DFT results

Compound  Space group  Case  Theory  Remark  Result
single Co adatom on 3% biaxially tensile-strained Cu(100)  -  -  DFT-PBEsol  the same calculation in r2SCAN+rVV10 missed its lab check on metal adatoms  ΔE_ads from the free atom (negative = exothermic) -3.783 eV
ruthenium monosilicide (RuSi)  Pm-3m  V_Ru–O complex, O next to 2 Si and 1 Ru, including the vacancy's formation, O taken from H2O with release of H2, removed Ru referred to the pure element  DFT-r2SCAN  not checked against measurements  solution energy E_sol excluding zero-point energy 3.67 eV; zero-point-corrected energy of solution ΔE_sol 3.45 eV
a-HfO2-coated a-In3GaZn2O8  -  O atom (bonded to 3 Hf at 2.00 to 2.21 Å; 0.3 Å from the defect's centre; 4.3 Å into the amorphous HfO2 from the interface) at an O vacancy (charge +2; 4.4 Å into the amorphous HfO2 from the interface) in a stack  r2SCAN ΔSCF on HSE06 geometries  atoms' shifts narrowly missed their lab check; one small model of the interface; includes a wider rearrangement of the stack; atoms move off their sites; the defect has rebonded away from its first site; includes this model's interface dipole  EB − ⟨EB⟩ for O 1s (average taken inside the amorphous In3GaZn2O8 without the defect) 0.36 eV
H abstraction from adsorbed cyclo[CH(SiH2)CHCHCHCH] giving adsorbed cyclo[CH(SiH)CHCHCHCH] and adsorbed H on Si-terminated C54-TiSi2(111)  -  -  harmonic transition-state theory on rev-vdW-DF2  this method missed its lab check on barriers  base-10 logarithm of the forward reaction rate constant in s⁻¹ at 200 °C 10.5; base-10 logarithm of the forward reaction rate constant in s⁻¹ at 300 °C 10.9; base-10 logarithm of the forward reaction rate constant in s⁻¹ at 400 °C 11.3; log10 of the reverse rate constant in s⁻¹ at 300 °C, per site at unit coverages 7.8
m-hafnium dioxide  -  W_Hf, charge 0, spin 1, about C1 symmetry, nucleus: W with 7 O at 2.02 to 2.19 Å, part of the defect and with the most spin  r2SCAN on HSE06 geometries  -  net unpaired spin inside the atomic Voronoi polyhedron 1.474 electrons
CH3NH/Ru(10-11)  -  -  r2SCAN+rVV10//rev-vdW-DF2  the same calculation in rev-vdW-DF2 missed its lab check  ΔE_form with CH4, NH3 and H2 gases as the energy reference -0.16 eV
Li3Tl  Fm-3m  r2SCAN structure  DFT-r2SCAN  -  ρ₀λ product (constant mean free path approximation) 10.3 ×10⁻¹⁶ Ω m²
TaAs  I41md  free-standing 1.01 nm diameter [100] nanowire, 16 atoms per repeat, as Ta8As8, 300 K, current along the wire  PBEsol + non-self-consistent spin-orbit coupling on rescaled r2SCAN geometries  not checked against measurements; partly reconstructed from the ideal cut  conductance in the ballistic limit (Fermi energy shifted by -0.2 eV) 2.99 G₀; conductance in the ballistic limit (Fermi energy shifted by -0.1 eV) 2.31 G₀; conductance in the ballistic limit (Fermi energy shifted by +0.1 eV) 2.88 G₀; conductance in the ballistic limit (Fermi energy shifted by +0.2 eV) 3.66 G₀
aqueous conversion of [MoF4(H2O)2] (octahedral, triplet) to [MoF4(H2O)3] (capped octahedral, triplet)  -  balanced by liquid water  r2SCAN-D4/SMD//B3LYP-D4 with no outer waters  not checked against measurements; a structure keeps a stray imaginary mode  standard free energy change ΔG° at 25 °C 14.6 kJ mol⁻¹
Si(100)-(2×1):H,NH2 (one of each per dimer, NH2 at the same end of every dimer in a row)  -  band of the antisymmetric Si-N stretch of NH bonded to two Si (one mode per cell) at the reacting site after the step N-H* + SiMe3(NMe2) → N-SiMe3* + HNMe2, 1.2 nm² cell  r2SCAN+rVV10  the product may have lower forms  mean bond distance of the stretching bonds 1.731 Å; longitudinal Cartesian force constant between the bonded atoms 19.3 eV/Å²; fraction of the band's vibrational character from the assigned motion 78 %
amorphous InGaZnO4 of low density (4.75 g/cm³)  -  O atom (bonded to 1 In, 1 Ga and 2 Zn; 3.85 Å from the defect) at interstitial H (charge +1; as a hydroxyl; nearest metals Ga at 2.4 Å, In at 2.7 Å, Zn at 2.9 Å, In at 2.9 Å and Zn at 3.2 Å)  LAK on r2SCAN geometries  such values missed their lab check; a learned potential made the glass  ¹⁷O C_Q 2.51 MHz
the aqueous cleavage of the Hf-O bond of Hf(OH)3-OHf(OH)3 (a cluster model of HfO2) by two HF  -  3 further explicit waters, etchant at 1 mol/L, its parts already together, a path on which the metal first binds the new group  PBE0-D3(BJ)/SMD//B3LYP-D4  this method missed its lab check; includes the metal's uptake of water; the metal may hold too few waters; forms with a further bridge, which can be much lower, were left out  free energy of the pre-reaction complex with respect to the isolated reactants at 25 °C -75.2 kJ mol⁻¹; G_rel of the Hf–F bond-forming, H-transfer transition state TS1 (25 °C, zero at separated reactants) -68.3 kJ mol⁻¹; relative Gibbs energy of intermediate 1 (bond intact, new group other than H2O on the metal center, 25 °C, separated reactants = 0) -135.5 kJ mol⁻¹; ΔG‡ of TS2 measured from the separated reactants at 25 °C (Hf–F formation with 2 H transfers) -94.2 kJ mol⁻¹; relative Gibbs energy ΔG of INT2 (bond uncleaved, incoming non-water group bound to the metal, 25 °C, separated reactants as zero) -177.1 kJ mol⁻¹; Gibbs free energy of TS3 (2 H transfers) relative to the separated reactants at 25 °C -124.7 kJ mol⁻¹
amorphous In-Ga-Zn-O (In:Ga:Zn = 4:2:3)  -  O atom (bonded to 2 In and 2 Zn; 3.49 Å from the defect) at interstitial H (charge +1; as a hydroxyl; nearest metals Ga at 2.5 Å, In at 2.5 Å, In at 2.6 Å, Ga at 2.7 Å and In at 2.8 Å)  LAK on r2SCAN geometries  such values missed their lab check; a learned potential made the glass  ¹⁷O C_Q 3.08 MHz
beta-Si3N4 (0001) surface bearing 6.0 NH2 and 6.0 NH per nm²  -  etch step (*N)2(*NH)Si(NH2) + HF(g) → (*N)2SiF(NH2)···*NH2 (HF adding across the Si-N back bond (to *NH)), 1.50 nm² cell  RPBE//r2SCAN+rVV10  not checked against measurements  adsorption energy E_ads prior to reaction, with negative values for exothermic adsorption -0.50 eV; energy of reaction, separated reactants to product 0.87 eV
H-covered InP(001)-2×2  -  neutral S atom on P's site, one H on each dimer, 1.39 nm² cell  r2SCAN+rVV10  -  ⟨d(S–host)⟩ for S in atomic layer 3 2.61 Å; mean length of the S atom's bonds to the host (in the fifth atomic layer) 2.64 Å; mean length of the S atom's bonds to the host (in the seventh atomic layer) 2.65 Å; mean length of the S atom's bonds to the host (in the ninth atomic layer) 2.63 Å
homogeneous gas reaction TiBr4 + SiCl3 → TiBr3 + SiBrCl3 (abstraction route)  -  -  ωB97X-D3(BJ)  -  change in entropy from reactants to products at 298 K and 1 bar 9.6 J/(mol K); ΔZPVE from reactants to products 0.9 kJ mol⁻¹
isolated neutral S–Kr diatomic system  -  lowest electronic state found, head-on collision, by centre-of-mass energy  scalar-relativistic ωB97M-V  not checked against measurements  distance of closest approach at 1 eV 2.174 Å; distance of closest approach at 3 eV 1.845 Å; distance of closest approach at 10 eV 1.572 Å; distance of closest approach at 30 eV 1.323 Å; distance of closest approach at 100 eV 1.040 Å; distance of closest approach at 300 eV 0.765 Å
isolated neutral Al–Sn diatomic system  -  lowest electronic state found, head-on collision, by centre-of-mass energy  scalar-relativistic r2SCAN  not checked against measurements  distance of closest approach at 1000 eV 0.536 Å
electron ionization of gaseous ZnO with loss of a neutral oxygen atom to leave Zn⁺ + 2e⁻  -  -  PBE0-D3(BJ)//ωB97X-D3(BJ)  not checked against measurements; the neutral has a lower form  thermochemical onset at 0 K 10.49 eV
aqueous reaction H3PO4 + H6O10Si6 (SMILES O[Si]12O[SiH]3O[SiH]4O[SiH](O3)O[SiH](O[SiH](O4)O1)O2) → H9O14PSi6 (SMILES O=P(O)(O)O[Si]1(O)O[SiH]2O[SiH]3O[SiH](O)O[SiH](O3)O[SiH](O2)O1)  -  undissociated molecules at 1 mol/L in pure water, no explicit solvent  LC-ωPBE-D3(BJ)/SMD//B3LYP-D4  checked against only a few measurements  Gibbs free energy change for the reaction at 25 °C 22.8 kJ mol⁻¹
reaction SiH3Cl* → SiH3* + Cl* on Si-terminated ZrSi2(021) (axes c < a < b)  -  -  harmonic transition-state theory on RPBE//rev-vdW-DF2  DFT didn't follow the whole path  base-10 logarithm of the forward reaction rate constant in s⁻¹ at 200 °C 10.0; base-10 logarithm of the forward reaction rate constant in s⁻¹ at 300 °C 10.3; base-10 logarithm of the forward reaction rate constant in s⁻¹ at 400 °C 10.6; log10 of the reverse rate constant in s⁻¹ at 300 °C, per site at unit coverages 0.0; log10 of the reactive sticking coefficient at 300 °C -6.3
cadmium telluride (CdTe)  F-43m  CTB on (111), a rotation twin  HSE06 on r2SCAN geometries  not checked against measurements  fault energy per unit area 4.6 mJ/m²
m-ZrO2 (-102) twin boundary  -  -  DFT-HSE06  not checked against measurements  grain boundary energy per unit area 0.934 J m⁻²
isolated neutral Lu–W diatomic system  -  lowest electronic state found  scalar-relativistic r2SCAN  -  ΔE from the lowest to the next-lowest electronic configuration found at R = 1.5 Å 0.93 eV; ΔE from the lowest to the next-lowest electronic configuration found at R = 1.6 Å 0.28 eV; ΔE from the lowest to the next-lowest electronic configuration found at R = 1.8 Å 0.57 eV; ΔE from the lowest to the next-lowest electronic configuration found at R = 2 Å 0.72 eV; ΔE from the lowest to the next-lowest electronic configuration found at R = 2.2 Å 0.27 eV
unsupported (001) thin film of brookite-phase TiO2 with 6 cation layers  -  indexed on a 9.2 × 5.4 × 5.1 Å cell, bare  r2SCAN+rVV10  not checked against measurements  average Bader charge on the cations of cation plane 1, counting inwards from the surface (mean of the two sides) 2.24 e; average Bader charge on the cations of cation plane 2, counting inwards from the surface (mean of the two sides) 2.33 e; average Bader charge on the cations of cation plane 3, counting inwards from the surface (mean of the two sides) 2.35 e
one extra Mo atom in amorphous SiC:H containing 42% H  -  mean over cells' lowest sites  DFT-r2SCAN  not checked against measurements; the glass is a bond-switching model; inside a band  (2+/+) charge transition level above the VBM -0.01 eV
isolated neutral B–Ta diatomic system  -  lowest electronic state found  scalar-relativistic r2SCAN  -  ΔE from the lowest to the next-lowest electronic configuration found at R = 0.15 Å 0.77 eV; ΔE from the lowest to the next-lowest electronic configuration found at R = 0.2 Å 0.23 eV; ΔE from the lowest to the next-lowest electronic configuration found at R = 0.25 Å 0.33 eV; ΔE from the lowest to the next-lowest electronic configuration found at R = 0.3 Å 0.97 eV; ΔE from the lowest to the next-lowest electronic configuration found at R = 0.35 Å 0.92 eV; ΔE from the lowest to the next-lowest electronic configuration found at R = 0.4 Å 0.83 eV
amorphous In-Ga-Zn oxide (In:Ga:Zn = 1:1:2)  -  O atom (bonded to 2 In, 1 Ga and 1 Zn at 2.01 to 2.37 Å), defect-free, quenched sample 3  DFT-r2SCAN  such values missed their lab check; a learned potential made the glass  ¹⁷O C_Q 3.90 MHz; quadrupolar asymmetry parameter ηQ 0.72
elementary step CCHCHCCCHO* + O* → CCHCHCCCO* + OH* on Mo(111)  -  -  rev-vdW-DF2  -  d(C–H) at the transition state for the bond being cleaved 1.52 Å; H–O distance in the transition state, forming bond 1.32 Å; magnitude of the imaginary frequency at the transition state in the rigid-slab approximation 1557 cm-1; total net Bader charge of the adsorbed species in the TS geometry -3.75 e; ZPE(TS) − ZPE(reactant state) -0.15 eV
amorphous Ta2O5 with 4.7 OH per nm²  -  reaction O-H* + Ru(EtCp)2 → O-Ru(EtCp)* + EtCpH (Ru(EtCp)2 = bis(ethylcyclopentadienyl)ruthenium) at a full inhibitor layer of bis(dimethylamino)dimethylsilane (bound by SiMe2(NMe2)2 + H* → SiC4H12N* + C2H7N; 3.1 per nm²), 1.27 nm² cell, gas at 10 Pa  transition-state theory on rev-vdW-DF2//r2SCAN+rVV10  not checked against measurements; from a constrained structure, not a true saddle; one patch of a glass that a learned potential made; the slab has a lower form; with estimated vibrations  log10 of the rate constant from the adsorbed state in s⁻¹ at 250 °C -51.2
reaction SiCl* + H* → HCl* + Si* on Si-terminated Mo5Si3(110)  -  -  harmonic transition-state theory on r2SCAN+rVV10//rev-vdW-DF2  the same calculation in rev-vdW-DF2 missed its lab check on barriers  log10 of the site-normalized forward rate constant in s⁻¹ at unit coverages, 200 °C -9.9; log10 of the site-normalized forward rate constant in s⁻¹ at unit coverages, 300 °C -5.8; log10 of the site-normalized forward rate constant in s⁻¹ at unit coverages, 400 °C -2.9; log10 of the reverse rate constant in s⁻¹ at 300 °C, per site at unit coverages 9.5
N vacancy in the near-interface region of a SiO2/Si3N4 heterostructure  -  3.6 Å into the amorphous Si3N4 from interface 2, at a site bonded to 3 Si  TASK  one site in one model; not converged with the cell's size; the same calculation in HSE06 missed its lab check  defect effective U parameter centered on charge state 0 1.52 eV